First-principles data

compound; space group; functional; result
Cs2Si(OH)6; R-3; DFT (r2SCAN); "conduction-band effective mass parallel to the ab plane 0.48 m₀; effective mass of electrons along the crystallographic c axis 0.43 m₀"
LaMgCuGe2; I-4m2; DFT (r2SCAN); "interband contribution to ε2 at 0.5 eV 33; interband contribution to ε2 at 0.75 eV 23; interband contribution to ε2 at 1 eV 20; interband contribution to ε2 at 1.25 eV 18; interband contribution to ε2 at 1.5 eV 18; interband contribution to ε2 at 2 eV 19"